DFT results

When BaPuN2 [R-3m] is calculated with r2SCAN, the weighted surface energy γ̄ (Wulff shape) is 0.53 J/m², the equilibrium morphology flatness is 1, the elongation of the Wulff shape is 1.04 and the E_form (5 nm NP) is -1.089 eV/atom.

We ran r2SCAN on the high-k/metal gate stack of TiN, 1.8 nm HfO2 and 0.7 nm interfacial SiO2 with 1 Al at the cap plane, 3 atom(s) missing from the O plane and 4 missing from the contact plane and found that its threshold gate voltage is 0.0253 V, its decimal logarithm of the gate-oxide leakage current density is -2.70 A/cm² and its metal gate EWF is 4.23 eV.